DFT results

C10Br8 (No. 14) | HSE06+D3(BJ) | calculated smallest direct gap 2.746 eV | hole mass (harmonic mean over directions) 1.815 m_e
TiAl7 (No. 225) | EAM (force field) (remark: without LO-TO splitting) | highest zone-center phonon 397 cm-1